Computed values

[r2SCAN+SOC] L21-TiNi2Al: electronic density of states near the Fermi level (within about 0.2 eV) = 0.806 states/eV per atom
[DFT-PBEsol] GaAl4N5 [I4/m]: CBM effective mass = 0.44 mₑ
[DFT-r2SCAN] YMnFeSi2 [F222]: electronic density of states near the Fermi level (within about 0.4 eV) = 0.516 states/eV per atom, electron spin polarization in an energy window around EF = -27.31 %, max. atomic spin moment ms = 2.540 Bohr magnetons
[DFT-HSE06] Mg2C [Fm-3m], -1% uniaxial strain along [111]: lattice parameter a = 5.403 angstrom, mass density = 2.554 g/cm³, average nearest-neighbor distance = 2.319 angstrom, minimum first-shell coordination distance d_min of C = 2.319 angstrom, longest center-to-vertex distance in the C coordination polyhedron = 2.346 angstrom, mean lateral strain ε_lat = 0.245 % [measured: unstrained Mg2C (cubic, Fm-3m): density = 2.503 g/cm³]